Computed values

Ba2 Fe1 O6 Ta1 (space group #225), P4/mmm atomic arrangement with 100% mixed pairs by PET-OMat-S (machine-learned potential) (remark: not the ground state) → ΔE relative to the P4/mmm ordered structure (33% unlike pairs) -31.12 meV/atom
Al2 Co1 Fe1 (space group #139) by BEEF-vdW (remark: doubtful: it includes the strain energy of another functional's geometry) → ΔE relative to the P4/mmm ordered structure (33% unlike pairs) -4.738 meV/atom